First-principles data

MgO, substitutional Ni impurity at the Mg site, charge -1, spin 1/2, about D2h symmetry by DFT-HSE06 => total net spin on magnesium atoms -0.01 electrons, total net spin on nickel atoms 0.95 electrons, total net spin on oxygen atoms 0.06 electrons